DFT results

gaseous Ir(dmae)⁻, quartet, anion of: (2-dimethylaminoethoxo)iridium
functional: B2GP-PLYP-D3(BJ)//ωB97X-D3(BJ)
remark: a ground state's spin is unsure
electronic energy difference E(doublet) − E(quartet): 0.25 eV

gaseous Nb(NtBu)Br⁻, quartet, anion of: bromo(tert-butylimido)niobium
functional: r2SCAN-D4//ωB97X-D3(BJ)
remark: the doublet is spin-contaminated, so the true gap may differ much
electronic energy difference E(doublet) − E(quartet): 0.28 eV

gaseous ZrCp, name: (cyclopentadienyl)zirconium
functional: B2GP-PLYP-D3(BJ)//ωB97X-D3(BJ)
remark: the doublet is spin-contaminated, so the true gap may differ much; a ground state's spin is unsure
electronic energy difference E(doublet) − E(quartet): 0.08 eV

gaseous Nb(NtBu)F⁻, quartet, anion of: (tert-butylimido)fluoroniobium
functional: ωB97M-V//ωB97X-D3(BJ)
remark: the doublet is spin-contaminated, so the true gap may differ much; a ground state's spin is unsure
electronic energy difference E(doublet) − E(quartet): 0.08 eV

gaseous Co(acac)⁻, quartet, anion of: (acetylacetonato)cobalt
functional: B2GP-PLYP-D3(BJ)//ωB97X-D3(BJ)
remark: the doublet is spin-contaminated, so the true gap may differ much
electronic energy difference E(doublet) − E(quartet): 0.61 eV

gaseous MoClBr3⁻, quartet, anion of: tribromochloromolybdenum
functional: B2GP-PLYP-D3(BJ)//ωB97X-D3(BJ)
remark: the doublet is spin-contaminated, so the true gap may differ much
electronic energy difference E(doublet) − E(quartet): 0.48 eV

gaseous ReI4, name: rhenium tetraiodide
functional: ωB97M-V//ωB97X-D3(BJ)
electronic energy difference E(doublet) − E(quartet): 0.18 eV

gaseous RuH2Cl2⁺, quartet, rearranged, cation of: dichlorodihydridoruthenium
functional: PBE0-D3(BJ)//ωB97X-D3(BJ)
electronic energy difference E(doublet) − E(quartet): 0.62 eV